Simulation summary

- β-Ga2O3 [C2/m, monoclinic], N–vacancy complex (N_O–Va_O), in its lowest form at each charge: HSE06 (remark: its two charges lie on unlike sites or axes; not checked against measurements) transition level above valence band (+1/-1) 3.21 eV, pressure coefficient of the transition level's height above the valence band (+1/-1) -20 meV/GPa, pressure coefficient of the transition level's depth below the conduction band (+1/-1) 66 meV/GPa
- α-Si3N4, Ta-for-Si substitution, on the 6c site with 4 N neighbours at a mean 1.74 Å: HSE06 (remark: spin-orbit coupling matters here, and is left out; less sure for a partly filled d or f shell; the carriers may be the host's own; a charge may not be stable; the host's gap may be too narrow; this method missed its lab check) transition level above valence band (-3/-4) 5.82 eV, transition level below conduction band (-3/-4) 0.31 eV
- zircon-type HfSiO4, interstitial W atom: r2SCAN with HSE06 band edges (remark: a lower state may be missing; spin-orbit coupling matters here, and is left out; less sure for a partly filled d or f shell; an unsure finite-size correction; the host's gap may be too narrow) transition level above valence band (-2/-4) 6.13 eV, transition level below conduction band (-2/-4) 1.12 eV
- substitutional Cu on the Zr site in freestanding 1T-ZrS2 monolayer: dielectric-dependent range-separated hybrid r2SCAN (remark: such values missed their lab check) transition level above valence band (0/-1) 1.52 eV, transition level below conduction band (0/-1) 1.34 eV, transition level relative to the vacuum level (0/-1) -5.99 eV, transition level above valence band (-1/-2) 1.67 eV, transition level below conduction band (-1/-2) 1.19 eV, transition level relative to the vacuum level (-1/-2) -5.84 eV
- anatase TiO2 [I41/amd, tetragonal], interstitial Pt atom: DD-RSH-CAM (remark: a lower state may be missing; spin-orbit coupling matters here, and is left out; less sure for a partly filled d or f shell; this method missed its lab check) transition level above valence band (+4/+2) 2.37 eV, transition level below conduction band (+4/+2) 2.29 eV
- B-Ta2O5, interstitial W atom: DD-RSH-CAM (remark: a lower state may be missing; spin-orbit coupling matters here, and is left out; less sure for a partly filled d or f shell; an unsure finite-size correction; this method missed its lab check) transition level above valence band (+6/+5) 3.09 eV, transition level below conduction band (+6/+5) 2.56 eV
- B-Nb2O5 [C2/c, monoclinic], Si-for-Nb substitution: DD-RSH-CAM (remark: this method missed its lab check) transition level above valence band (+3/-1) 2.56 eV, transition level below conduction band (+3/-1) 2.41 eV
- wurtzite InN [P63mc], As on In's site: r2SCAN with HSE06 band edges + a hydrogenic model with r2SCAN's band mass (remark: an unsure finite-size correction; this method missed its lab check) transition level above valence band (+2/+1) 0.66 eV, transition level below conduction band (+2/+1) 0.02 eV, transition level above valence band (+1/0) 0.67 eV, transition level below conduction band (+1/0) 0.01 eV
- C-for-S substitution in a freestanding 2H-phase WS2 monolayer: rev-vdW-DF2 (remark: such values missed their lab check) transition level above valence band (0/-1) 1.25 eV, transition level below conduction band (0/-1) 0.62 eV, transition level relative to the vacuum level (0/-1) -4.68 eV
- wurtzite ZnO, Cu–Li complex (Cu_Zn–Li_Zn), in its lowest form at each charge: HSE06 (remark: not checked against measurements) transition level above valence band (0/-1) 0.70 eV, pressure coefficient of the transition level's height above the valence band (0/-1) -1 meV/GPa, pressure coefficient of the transition level's depth below the conduction band (0/-1) 17 meV/GPa
- rhombohedral Sb2Te3 [R-3m, rhombohedral], As-for-Te substitution, on the 6c site with 3 Sb neighbours at a mean 3.00 Å: DD-RSH-CAM + a hydrogenic model with r2SCAN's band mass (remark: an unsure finite-size correction; spin-orbit coupling matters here, and is left out; this method missed its lab check) transition level above valence band (0/-1) 0.00 eV, transition level below conduction band (0/-1) 0.28 eV
- alpha-AlF3 [R-3c], Ga on Al's site: DD-RSH-CAM (remark: the host's gap may be too wide) transition level above valence band (0/-2) 13.35 eV, transition level below conduction band (0/-2) 2.17 eV
- alpha-Al2O3 [R-3c], P on Al's site: G0W0 from r2SCAN + r2SCAN relaxation energies (remark: an unsure finite-size correction; the host's gap may be too narrow; not converged with the cell's size; not checked against measurements) transition level above valence band (-2/-4) 8.11 eV
- GeAsSe [Pnna, orthorhombic], interstitial H atom: HSE06 (remark: a lower state may be missing) transition level above valence band (+1/-1) 1.71 eV, transition level below conduction band (+1/-1) 0.60 eV
- α-TeO2 [P41212, tetragonal], Cr-for-Te substitution: r2SCAN with HSE06 band edges (remark: less sure for a partly filled d or f shell; the host's gap may be too narrow; this method missed its lab check) transition level above valence band (-1/-2) 3.26 eV, transition level below conduction band (-1/-2) 0.90 eV
- Ge on W's site in free-standing monolayer 2H-WSe2: r2SCAN+rVV10 (remark: such values missed their lab check) transition level above valence band (+1/0) 0.01 eV, transition level below conduction band (+1/0) 1.69 eV, transition level relative to the vacuum level (+1/0) -5.34 eV, transition level above valence band (0/-1) 0.90 eV, transition level below conduction band (0/-1) 0.80 eV, transition level relative to the vacuum level (0/-1) -4.44 eV